{"compound": "cubic zinc(II) sulfide", "system": "H interstitial, total magnetic moment 0 μB for q = +1 and 1 μB for q = 0", "method": "r2SCAN + one-dimensional multiphonon theory with HSE06 coupling", "remark": "a lower electronic state was found; one charge is never the lowest (negative U); one vibration describes it poorly; such values missed their lab check badly, and real capture can be far faster", "hole capture cross-section σp at 300 K via direct multiphonon emission, defect charge q = 0 before capture [cm²]": 2.3e-18}
{"compound": "α-beryllia", "system": "vacancy on the O sublattice, total magnetic moment 0 μB for q = -2 and 1 μB for q = -3", "method": "r2SCAN + one-dimensional multiphonon theory with HSE06 coupling", "remark": "a lower electronic state was found; one charge is never the lowest (negative U); one vibration describes it poorly; the repulsion is overstated; such values missed their lab check badly, and real capture can be far faster", "direct non-radiative multiphonon capture cross-section for electrons at 300 K, defect initially in charge state -2 [cm²]": 5.6e-24}